crystal & case & functional & remark & result \\
\hline
a Ga dangling bond (backed by three N) near the interface of SiO2 on the polar faces of Al0.25Ga0.75N & 0.6 Å into the Al0.25Ga0.75N from interface 1, the metal face, (0001), of Al0.25Ga0.75N against SiO2, total charge 0, reaction: among the atoms of Ga• + HF, a step that breaks F-H and forms Al-F and O-H & HSE06 hybrid DFT & one path at one site in one model; a more direct path may be much lower; an end point may not be fully relaxed; the start is hardly a minimum; the climb out of an intermediate well exceeds this barrier; more than one step, with one saddle converged; not checked against measurements & forward reaction barrier 0.00 eV \\
oxygen monovacancy in the near-interface region of nitrogen-incorporated SiO2 on the 4H-SiC polar faces & 2.1 Å into the amorphous SiO2 from interface 1, the Si face, (0001), of 4H-SiC against nitrided SiO2, total charge 0, reaction: Si-Si + HF → Si-F + H-Si & HISS & one path at one site in one model; an end point may not be fully relaxed; not checked against measurements & forward reaction barrier 1.07 eV; back-reaction barrier, Eb,rev 3.68 eV; EFS − EIS -2.61 eV \\
near-interface V_O at Si(001)/SiO2, interface model 3 & 0.9 Å into the Si from interface 1, total charge 0, reaction: Si-Si + H2 → Si-H + H-Si & r2SCAN+rVV10 & one path at one site in one model; not checked against measurements & forward reaction barrier 1.48 eV; back-reaction barrier, Eb,rev 2.01 eV; EFS − EIS -0.53 eV \\
As_2O≡Ga• defect near the interface of Al2O3 on cation-ended In0.5Ga0.5As(001) & 0.5 Å into the In0.5Ga0.5As from interface 2, the lower cation-terminated (001) face of In0.5Ga0.5As against Al2O3, total charge 0, reaction: Ga• + H2S → Ga-SH + H & LC-ωPBE & one path at one site in one model; the dangling bond's spin starts on another atom; the released atom ends up bonded, not free; not checked against measurements & forward reaction barrier 0.98 eV; back-reaction barrier, Eb,rev 0.11 eV; EFS − EIS 0.88 eV \\
N vacancy in the near-interface region of Si3N4 on polar-face Al0.25Ga0.75N & 5.8 Å into the Al0.25Ga0.75N from interface 2, the N face, (000-1), of Al0.25Ga0.75N against Si3N4, total charge +2, reaction: H in the N vacancy → the vacancy + H on a nearby anion & HISS & one path at one site in one model; not checked against measurements & forward reaction barrier 2.51 eV \\
near-interfacial oxygen vacancy in the HfSiO4/Si(001) system & 2.7 Å into the amorphous HfSiO4 from interface 1, the upper (001) face of Si against HfSiO4, total charge 0, reaction: the O vacancy + H2 → 2 H on its cations & r2SCAN meta-GGA & one path at one site in one model; not checked against measurements & forward reaction barrier 0.63 eV \\
SiO2 layer on Si0.75Ge0.25(001) strained to match silicon in-plane & Si dangling bond (backed by two Si and one Ge, a model of the Pb1 centre) near the interface, 1.0 Å into the Si0.75Ge0.25 from interface 1, total charge 0, reaction: Si-H → H in one of that atom's back bonds & r2SCAN meta-GGA & one path at one site in one model; the same calculation in HSE06 missed its lab check & forward reaction barrier 1.92 eV; back-reaction barrier, Eb,rev 0.05 eV; EFS − EIS 1.86 eV \\
O vacancy near the a-Al2O3/SnO(001) interface & 6.0 Å into the amorphous Al2O3 from interface 1, total charge 0, reaction: the O vacancy + H2 → 2 H on its cations & r2SCAN+rVV10 & one path at one site in one model; not checked against measurements & forward reaction barrier 0.52 eV; back-reaction barrier, Eb,rev 2.04 eV; EFS − EIS -1.52 eV \\
Ge dangling bond with two Ge and one Si back-bond near the SiO2/Si0.25Ge0.75(001) interface, the Si0.25Ge0.75 relaxed & 0.5 Å into the Si0.25Ge0.75 from interface 2, total charge 0, reaction: Ge• + HCl → Ge-Cl + H & r2SCAN+rVV10 & one path at one site in one model; the released atom ends up bonded, not free; the climb out of an intermediate well exceeds this barrier; more than one step, with one saddle converged; the reactants have a lower arrangement; not checked against measurements & forward reaction barrier 0.15 eV \\
O-vacancy defect near the interface between Al2O3 and Al0.25Ga0.75N(0001) & 1.1 Å into the amorphous Al2O3 from interface 2, the N face, (000-1), of Al0.25Ga0.75N against Al2O3, total charge +2, reaction: among the atoms of H in the O vacancy + H on a nearby anion, a step that breaks Al-O, Al-O, O-Al and O-H and forms O-H & HSE06 hybrid DFT & one path at one site in one model; a more direct path may be much lower; not checked against measurements & forward reaction barrier 1.75 eV; back-reaction barrier, Eb,rev 2.09 eV \\
ordinary Si–O bond in the vicinity of the interface of amorphous Al2O3 on amorphous SiO2 & 0.4 Å into the amorphous Al2O3 from interface 1, total charge 0, reaction: among the atoms of Si-O + a free H atom, a step that breaks Al-O, Al-O and Al-O and forms Al-O and O-H & r2SCAN+rVV10 & one path at one site in one model; a more direct path may be much lower; not checked against measurements & forward reaction barrier 1.63 eV; back-reaction barrier, Eb,rev 0.39 eV \\